- amorphous SiO2 with 4.1 OH per nm², reaction C8H11O2Si* + H2O → C8H12O3Si + H* at a full inhibitor layer of trimethoxy(phenyl)silane (bound by SiPh(OMe)3 + H* → SiC8H11O2* + CH4O; 2.1 per nm²), 1.45 nm² cell: r2SCAN+rVV10 (remark: one patch of a glass that a learned potential made; the slab has a lower form) dTS(Si–O) of the bond formed in the reaction 1.77 Å, dTS(H–O) of the bond formed in the reaction 1.36 Å, O–H separation at the saddle point for the bond that breaks 1.09 Å, Si–O separation at the saddle point for the bond that breaks 2.12 Å, minimum possible magnitude of the transition state's imaginary frequency 477 cm⁻¹, zero-point energy correction to the transition-state energy relative to the separated reactants 0.03 eV
- bare Co(0001) slab, reaction Si(nPr)(OMe)3 → Si(nPr)(OMe)2* + OMe* (Si(nPr)(OMe)3 = trimethoxy(propyl)silane), supercell area of 1.47 nm²: r2SCAN+rVV10 Si–O separation at the saddle point for the bond that breaks 2.23 Å, minimum possible magnitude of the transition state's imaginary frequency 133 cm⁻¹